First-principles data

Crystal  Symmetry  System  Theory  Remark  Axial ⁹⁹Tc hyperfine coupling b (A∥ = a + 2b) [MHz]
quartz (silicon(IV) oxide)  P3$_2$21, trigonal  Tc dopant on a Si site, charge +2, spin 1/2, about C2 symmetry, nucleus: Tc with 4 O at 1.74 to 1.75 Å, part of the defect and with the most spin  r2SCAN on HSE06 geometries  transition-metal guests' couplings missed their lab check; the orbital term is left out, and may be large  103